[r²SCAN+rVV10] SnMg₃Rb₄Cl₁₂ (#229): band centre from the valence band top (filled shells, Cl 3p) = -2.57 eV
[DFT-r2SCAN] Be4B6O12Se (I-43m): shear modulus = 140 GPa, Young's modulus = 342 GPa, Poisson ratio = 0.22, density = 3.30 g/cm³, hydrostatic bulk modulus = 204 GPa, universal anisotropy index = 0.17
[DFT-r2SCAN] NbInRa₂O₆ (#225): mean electron effective mass = 2.40 m_e
[DFT-r2SCAN] TcRaO₃ (#194): volume = 14.5 Å³/atom